Computed values

crystal & system & theory & remark & result \\
\hline
P_Si–H complex near the interface of HfO$_2$/SiO$_2$ on Si$_{0.75}$Ge$_{0.25}$(001) strained to Si & interface 1 (upper (001) face of Si$_{0.75}$Ge$_{0.25}$ under SiO$_2$), 3.1 Å into Si$_{0.75}$Ge$_{0.25}$ & TASK & one site in one model; one charge is only metastable; the passivant doesn't stay bonded at the defect; the same calculation in HSE06 missed its lab check & +2/+1 CTL relative to the Si$_{0.75}$Ge$_{0.25}$ VBM -0.07 eV \\
interstitial O near the interface of SiO$_2$ on Si$_{0.75}$Ge$_{0.25}$(001) strained to Si & 0.1 Å from interface 1 inside Si$_{0.75}$Ge$_{0.25}$, charge-dependent bonding: 2 Si at 0, 2 Si at -2 & HSE06 & one site in one model; a metastable level; its rebonding leaves an atom further out short of a bond; this method missed its lab check & -1/-2 CTL relative to the Si$_{0.75}$Ge$_{0.25}$ VBM 0.78 eV; E$_c$ − E(-1/-2), Si$_{0.75}$Ge$_{0.25}$ 0.14 eV; (-1/-2) charge transition level above the VBM of amorphous SiO$_2$ 4.52 eV; E$_C$ − E$_t$ (-1/-2, a-SiO$_2$) 2.95 eV \\